{"formula": "gallium mononitride", "case": "nearest-neighbor Fe_Ga–B_Ga pair, charge +1, spin 3, about C1 symmetry, nucleus: Ga with 4 N at 1.93 to 1.95 Å, 3.16 Å from the atom with the most spin", "xc": "HSE06", "remark": "a state with opposed spins is lower; not HSE06's ground state; the isotropic part lacks core polarization", "⁶⁹Ga principal hyperfine coupling constant (smallest in magnitude) [MHz]": -9.39, "intermediate-magnitude principal value of the ⁶⁹Ga hyperfine tensor [MHz]": -11.6, "largest-magnitude principal value of the ⁶⁹Ga hyperfine tensor [MHz]": -12.5}